* orthorhombic Ga2NSb [Pmc21], uniaxial strain ε = +2.4% along [100]: LDA+SOC calculated electronic band gap 0.00 eV